RPA@r2SCAN predicts that monoclinic MgSi [P21/m] has a ΔEf of -0.03 eV/atom.
PBEsol gives tetragonal W3Mo2Ru [P4/mmm] a ΔEf of 0.11 eV/atom.
PBEsol predicts that rhombohedral Ca2STe [R3m] has a ΔEf of -1.57 eV/atom.
PET-OMat-S (machine-learned potential) gives cubic SnCoGe [F-43m] a ΔEf of -0.05 eV/atom.